## HfO$_4$Ti [P2$_1$/m], uniaxial strain ε = +2.4% along [010]
DFT (PBEsol) results
longest Hf bond length in the first coordination shell: 2.296 Å
average Poisson strain: -0.516 %